Computed values

According to r2SCAN+rVV10, Mg (isolated adatom) on TaN (cubic phase, bare (100) surface, distorted) (unreacted with the surface) (remark: this method missed its lab check; the slab's magnetism may be an artefact; a soft, vacancy-free slab, unlike the real crystal) has an atomic binding energy to the surface, referenced to the atom in vacuum (positive if bound) of 1.33 eV.
According to r2SCAN+rVV10, a single Ir adatom on W(110) (unreacted with the surface) (remark: this method missed its lab check) has an atomic binding energy to the surface, referenced to the atom in vacuum (positive if bound) of 7.76 eV.
At the RPBE level, an Al monomer on Ir(111) (unreacted with the surface) (remark: the same calculation in r2SCAN+rVV10 missed its lab check) shows an atomic binding energy to the surface, referenced to the atom in vacuum (positive if bound) of 3.94 eV.
At the DFT-PBEsol level, Sn/graphene (single adatom) (unreacted with the surface) (remark: the same calculation in r2SCAN+rVV10 missed its lab check; the program warned about an electronic state) shows an atomic binding energy to the surface, referenced to the atom in vacuum (positive if bound) of 0.45 eV.
At the DFT-PBEsol level, a single Ru atom adsorbed on clean IrO2(110) (unreacted with the surface) (remark: the same calculation in r2SCAN+rVV10 missed its lab check; may include a change of the surface itself; the thin slab distorts) shows an atomic binding energy to the surface, referenced to the atom in vacuum (positive if bound) of 4.79 eV.
At the r2SCAN+rVV10 level, a single Pt adatom on hydroxylated α-Al2O3(0001), with 15.3 bridging OH per nm² (unreacted with the surface) (remark: this method missed its lab check) shows an atomic binding energy to the surface, referenced to the atom in vacuum (positive if bound) of 1.98 eV.
At the rev-vdW-DF2 level, W_1 on monolayer WS2 (unreacted with the surface) (remark: the same calculation in r2SCAN+rVV10 missed its lab check) shows an atomic binding energy to the surface, referenced to the atom in vacuum (positive if bound) of 1.63 eV.
At the RPBE level, a single gold adatom on bare TiN(111) ending in Ti (unreacted with the surface) (remark: the same calculation in r2SCAN+rVV10 missed its lab check; the program warned about an electronic state; the slab's magnetism may be an artefact) shows an atomic binding energy to the surface, referenced to the atom in vacuum (positive if bound) of 3.59 eV.
According to rev-vdW-DF2, a single Mo adatom on clean Si(100)-p(2×2) with buckled dimers (unreacted with the surface) (remark: the same calculation in r2SCAN+rVV10 missed its lab check) has an atomic binding energy to the surface, referenced to the atom in vacuum (positive if bound) of 4.98 eV.
According to RPBE, a Sn monomer on Ru(0001) (unreacted with the surface) (remark: the same calculation in r2SCAN+rVV10 missed its lab check) has an atomic binding energy to the surface, referenced to the atom in vacuum (positive if bound) of 3.87 eV.
At the r2SCAN+rVV10 level, a single Pt adatom on monolayer h-BN (unreacted with the surface) (remark: this method missed its lab check) shows an atomic binding energy to the surface, referenced to the atom in vacuum (positive if bound) of 1.71 eV.
At the rev-vdW-DF2 level, a single Ti adatom on bare wurtzite ZnO(10-10) (reactive adsorption included) (remark: the same calculation in r2SCAN+rVV10 missed its lab check; it reacts with the surface, and a lower structure may well be missing) shows an atomic binding energy to the surface, referenced to the atom in vacuum (positive if bound) of 7.70 eV.